- amorphous SiO2 with 4.1 OH per nm², etch step (*O)2SiF2 + H(g) → (*O)SiF2• + *OH (H• breaking the Si-O back bond, from the O side; once the site has reacted with 1 HF), at a site with one Si that starts bonded to F at 1.57, F at 1.58, O at 1.60 and O at 1.61 Å, whose 1.61 Å bond breaks, 1.45 nm² cell: transition-state theory on r2SCAN+rVV10 (remark: this method missed its lab check on barriers; a lower path may exist; one patch of a glass that a learned potential made; one site of one small amorphous model; semilocal DFT tends to lower or remove radicals' barriers; the surface is metastable, as it has a lower form) log10(r/s⁻¹) for barrier crossing per vacant site from the gas at 1 Torr and 25 °C -18.6, log10(r/s⁻¹) for barrier crossing per vacant site from the gas at 1 Torr and 250 °C -8.5, log10(r/s⁻¹) for barrier crossing per vacant site from the gas at 1 Torr and 600 °C -3.1
- otherwise H-terminated Si(001)-(2×1), reaction SiHCl3(g) → SiHCl2* + Cl* (dissociative adsorption; SiHCl2 goes to the Ge atom and Cl to the Si atom) at the two atoms of one dimer (bare Si and bare Ge), 2.36 nm² cell: transition-state theory on r2SCAN+rVV10 (remark: this method missed its lab check on barriers) log10(rate/s⁻¹) per free site from the gas at 1 Torr, 400 °C 1.7, log10(rate/s⁻¹) per free site from the gas at 1 Torr, 600 °C 1.6, log10(rate/s⁻¹) per free site from the gas at 1 Torr, 800 °C 1.6, log10(rate/s⁻¹) per free site from the gas at 1 Torr, 1000 °C 1.6, log10 of the rate constant in s⁻¹ from the adsorbed state at 400 °C 10.0, log10 of the rate constant in s⁻¹ from the adsorbed state at 600 °C 10.4